DFT results

Cl hopping between interstitial positions in InP (path: the lowest for long-range travel, charge -1) was studied in HSE06 (remark: the same calculation in r2SCAN missed its lab check), where its pressure derivative of the migration barrier, dE_m/dP equals 3.2 Å³, its lowest slope of migration energy vs. tensile biaxial strain in the (001) plane among hop orientations equals -31 meV/%, its strain derivative of the migration barrier for biaxial strain in the (001) plane (tensile positive), maximum over orientations equals -4 meV/%, its (∂Em/∂ε)_min over orientations, uniaxial stress along [110], tension positive equals -41 meV/% and its (∂Em/∂ε)_max over orientations, uniaxial stress along [110], tension positive equals 31 meV/%.
Within r²SCAN, S hopping between interstitial positions in C-type Sc2O3 (path: the lowest for long-range travel, charge +2) (remark: a rival form or path lies close; not checked against measurements) is found to have a pressure derivative of the migration barrier, dE_m/dP of -1.3 Å³, a lowest slope of migration energy vs. tensile biaxial strain in the (001) plane among hop orientations of -142 meV/%, a strain derivative of the migration barrier for biaxial strain in the (001) plane (tensile positive), maximum over orientations of 274 meV/%, a (∂Em/∂ε)_min over orientations, uniaxial stress along [110], tension positive of -75 meV/% and a (∂Em/∂ε)_max over orientations, uniaxial stress along [110], tension positive of 109 meV/%.